{"formula": "CaAl2O(BO3)2", "sg": "R-3c", "xc": "evGW0", "calculated electronic band gap [eV]": 8.72}
{"formula": "Mn2TlAsTe", "sg": "No. 107", "xc": "HSE06 hybrid DFT", "calculated direct gap Eg^dir [eV]": 1.62, "calculated density [g/cc]": 6.22}